[PBE0-D3(BJ)//ωB97X-D3(BJ)] gas-phase dissociation disilazane → SiH3NH + SiH3 (remark: not checked against measurements): 0 K bond dissociation energy = 4.43 eV
[harmonic transition-state theory on r²SCAN+rVV10//rev-vdW-DF2] reaction Ru(cymene)(chd)* → Ru(cyclo[C(CH(CH3)2)CHCHC(CH2)CHCH])(chd)* + H* on Ru(0001) precovered with 5.0 H per nm², 1.59 nm² cell, chd: 1,3-cyclohexadiene, cymene: p-cymene (remark: the same calculation in rev-vdW-DF2 missed its lab check on clean surfaces' barriers; the search may have missed a lower arrangement of the layer; any barrier to entering the layer is left out; may be too fast, as any rise to the separated fragments isn't counted): common logarithm of the reaction probability per surface collision from the gas phase at 300 °C, layer blocking not included = 0.0